DFT results

C26H26Cl4P2W (P-1, #2) by r²SCAN+rVV10 => local magnetic moment on W 1.04 μ_B
IrSnFeO6 (P-31c, #163) by r²SCAN+U => local magnetic moment on Fe 4.03 μ_B, local magnetic moment on Ir -0.72 μ_B, local magnetic moment on O -0.05 μ_B
WCdF6 (C2/m, #12) by r²SCAN+U+rVV10 => local magnetic moment on W 0.91 μ_B
Eu4Ge3Si (Pmm2, #25) by DFT-r2SCAN => local magnetic moment on Si -0.05 μ_B
CrAlLa2S6 (P21/c, #14) by DFT-r2SCAN => local magnetic moment on Cr 2.74 μ_B
Co4Ti5Zr (P4/mmm, #123) by DFT-r2SCAN => local magnetic moment on Zr -0.06 μ_B
C13H15CuN3O6S (P-1, #2) by r²SCAN+rVV10 => local magnetic moment on Cu 0.66 μ_B
Au5ZrSc4 (Pmmm, #47) by DFT-r2SCAN => local magnetic moment on Zr 0.49 μ_B
CrMnAs2 (Pmma) by DFT-r2SCAN => local magnetic moment on Cr 3.16 μ_B, local magnetic moment on Mn 3.77 μ_B
Cr2MnK2S6 (C2/m, #12) by DFT-r2SCAN => local magnetic moment on Mn 3.17 μ_B, local magnetic moment on Cr 2.77 μ_B
CrCoLa2O6 (P21/c, #14) by r²SCAN+U => local magnetic moment on Co 0.07 μ_B, local magnetic moment on Cr 2.39 μ_B
TiCaTlCl6 (C2/c, #15) by r²SCAN+U+rVV10 => local magnetic moment on Ti 0.84 μ_B
Fe3SrSi2 (P63/mmc, #194) by DFT-r2SCAN => local magnetic moment on Sr -0.05 μ_B, local magnetic moment on Si -0.06 μ_B
Sr12Ba (I4/m, #87) by DFT-r2SCAN => local magnetic moment on Ba 0.03 μ_B
Na2Cu(C5O5)2·6H2O (P-1, #2) by r²SCAN+rVV10 => local magnetic moment on Cu 0.70 μ_B
UEu2SrO6 (P21/c, #14) by DFT-r2SCAN => local magnetic moment on Eu 6.36 μ_B, local magnetic moment on U 0.82 μ_B